Simulation summary

Ti-substituted InGaZnO4 (R3m, 25% of the Zn sublattice, 3.1×10²¹ cm⁻³) (gallium and zinc occupying different crystal layers, neutral dopant superlattice, r2SCAN cell parameters of the undoped host, site symmetry m (Cs), SOC excluded) was studied in r²SCAN (remark: not checked against measurements; another form is close in energy, and other methods may prefer it; the valence band edge is ill-defined), where its centroid of the lowest majority-spin Ti d-derived conduction-band level above the VBM equals 3.21 eV, its lower edge of the lowest majority-spin Ti d band in the conduction band relative to the VBM equals 3.06 eV, its upper band edge of the lowest majority-channel Ti d state in the conduction band relative to the VBM equals 3.31 eV, its occupation of the lowest conduction-band Ti d level in the majority spin channel equals 100 % and its Ti weight of the lowest majority-spin Ti d level in the conduction band equals 82 %.